Task: estimate the HSE06 hybrid DFT result for Na₃VS₂Se₂ (Cmm2) (remark: doubtful: it includes the strain energy of another functional's geometry).
Answer: formation enthalpy -1.06 eV per atom

Task: estimate the MACE-MPA-0 (machine-learned potential) result for Er₃InO (Pm3̄m).
Answer: formation enthalpy -1.48 eV per atom